Calculated properties

thallium cerium indium chloride (TlCeIn2Cl6) (R3, rhombohedral) / r2SCAN+U / net spin moment: 0.10 Bohr magnetons per atom